First-principles data

formula	functional	result
2D heterostructure ZrS2/GaSe	r2SCAN+rVV10 with HSE06 band edges	ΔE_c (ZrS2 relative to GaSe) -1.62 eV
2D heterostructure PtTe2/PtSTe	r2SCAN+rVV10 with HSE06 band edges	ΔE_c (PtTe2 relative to PtSTe) -0.0766 eV